Simulation summary

tetragonal AuBiOSe [No. 129] / HSE12 / calculated minimum vertical band gap 1.257 eV
TiCoGe [P63mc] / MACE-MPA-0 (machine-learned potential) / bulk modulus 161 GPa
CoC4N2H4Br2 [Cmmm] / r2SCAN+rVV10 (remark: doubtful) / c-axis length 3.658 Å
Pd2CuSn [Pmmm] / PET-MAD-S 1.6 (machine-learned potential) / average volume per atom 15.5 Å^3/atom
monoclinic C2H4N4 [No. 14], under 1 GPa / optB88-vdW (remark: doubtful) / conduction-band effective mass 1.39 m_e
tetragonal intermetallic Mn2Au3 [No. 139], (001) plane strained biaxially by +2% / rSCAN / average volume per atom 16.9 Å^3/atom
rhombohedral Au3NbSe3Te [No. 160] / vdW-DF / conduction-band effective mass 0.24 m_e
RuCo4Ga3 [P4/mmm] / SOGGA11 / calculated electronic band gap 0.00 eV
monoclinic intermetallic K4CdZnSn2 [No. 12] / DFT (PBEsol) / E_f -0.19 eV per atom
Cu4Rh2NiAl7 [C2/m] / r2SCAN+rVV10 / calculated electronic band gap 0.00 eV
orthorhombic intermetallic ScPtAu7 [No. 44] / DFT (PBEsol) / E_f -0.30 eV per atom
triclinic CuInSnTeSe3 [No. 1], under uniaxial strain of +2.4% in the [010] direction / hybrid DFT (HSE06) / calculated minimum vertical band gap 1.263 eV / strain energy Es 1.334 meV atom⁻¹ / axial stress under uniaxial loading (tensile positive) 0.669 GPa
orthorhombic intermetallic CoNiAgCu [No. 25] / DFT (PBEsol) / ΘD (elastic) 351.8 K
rhombohedral GeI3 [No. 148], (10-10) plane strained biaxially by +1.5% / rev-vdW-DF2 / average volume per atom 43.4 Å^3/atom
SrIrIn [Pnma] / MACE-MPA-0 (machine-learned potential) / average volume per atom 24.5 Å^3/atom
orthorhombic Ga4AlP3As2 [No. 44] / MS0 / mh* (harmonic average over directions) 0.310 m_e
triclinic CsRbAs2O5 [No. 1] / hybrid DFT (HSE06) / calculated electronic band gap 5.32 eV
orthorhombic mercury magnesium sulfide (Hg3MgS4) [No. 38] / PET-OMAD-S (machine-learned potential) (remark: without LO-TO splitting) / ω_max(Γ) 331 1/cm
orthorhombic perovskite yttrium orthoscandate, under uniaxial strain of -2% in the [001] direction / DFT-LDA / calculated minimum vertical band gap 4.487 eV
tetragonal Rb2SCl4 [No. 139] / rSCAN / conduction-band effective mass 0.93 m_e
monoclinic sodium lithium iridium oxide (Na2Li2IrO4) [No. 12] / DFT-LDA / magnetic moment per atom 0.09 μB/atom
monoclinic SnSi3O8 [No. 5], (001) plane strained biaxially by +1.5% / DFT (PBEsol) / conduction-band effective mass 0.77 m_e
trigonal barium calcium sulfide (Ba2CaS3) [No. 164] / PBEsol+D3(BJ) / average volume per atom 27.6 Å^3/atom
monoclinic Ge2ZnO3 [No. 11], lattice parameters set to Sn2ZnO3 values / LAK / mh* (harmonic average over directions) 2.656 m_e
La5Ag4Cd [P4/mmm], -1% biaxial strain in the (001) plane / vdW-DF-cx / DOS near EF (about ±0.2 eV) 1.140 states/eV per atom
cubic titanium gallium carbide (Ti6Ga2C) [No. 225] / BEEF-vdW (remark: doubtful: it includes the strain energy of another functional's geometry) / E_f -0.44 eV per atom
monoclinic Sc4SeSTe4 [No. 6] / HSE06+D3 / average volume per atom 28.3 Å^3/atom
tetragonal intermetallic Ta5W4Al [No. 123] / SevenNet-l3i5 (machine-learned potential) / bulk modulus 245 GPa
monoclinic Al8PAs3Sb4 [No. 5] / DFT (r2SCAN) (remark: doubtful) / conduction-band effective mass 0.33 m_e
rhombohedral yttrium indium zirconium telluride (Y3In3ZrTe8) [No. 166] / DFT (r2SCAN) / bulk modulus 27 GPa
hexagonal Fe6CSi2 [No. 189], without spin polarization / hybrid DFT (HSE06) / average volume per atom 9.6 Å^3/atom
tetragonal intermetallic NpSn3 [No. 123], (100) plane strained biaxially by +0.5% / DFT (r2SCAN) / DOS near EF (about ±0.4 eV) 0.879 states/eV per atom / largest local spin magnetic moment μ_spin 3.990 μB [experiment: unstrained NpSn3 (AuCu3 type, Pm-3m): ordered moment 0.29 μB (for Np, from Mössbauer effect, not neutrons)]